At the HSE06 level, a neutral Sn vacancy in Rb2ThSnS4 (space group P2/m) (32-atom cell) (remark: doubtful) shows a theoretical widest gap near the Fermi level of 1.312 eV.